Computed values

When the (N$_{O}$ + Ca$_{Y}$) complex in cubic Y$_{2}$O$_{3}$ [Ia$\bar{3}$, no. 206] (charge +1, spin 1/2, on the Y site with 6 O at a mean 2.28 Å, about C1 symmetry, nucleus: Y with 6 O at 2.18 to 2.52 Å, 3.36 Å from the atom with the most spin) is calculated with PBEsol on HSE06 geometries (remark: the isotropic part lacks core polarization), the isotropic hyperfine constant a of yttrium-89 is -7.03 MHz and the anisotropic ⁸⁹Y hyperfine parameter b (A∥ = a + 2b) is -1.18 MHz.